Computed values

compound & system & functional & remark & d_F-Cl [angstrom] & vertical distance above the highest heavy atom of the adsorbate-free surface [angstrom] \\
\hline
(111)-oriented bixbyite In$_{2}$O$_{3}$ with a bare surface & F atom (in ClF; bonded to Cl) of reacted ClF3 (split into ClF2 (on In and O) and F (on In)), coverage 0.56 per nm² & r2SCAN+rVV10 & other products may be lower & 1.69 & 2.9 \\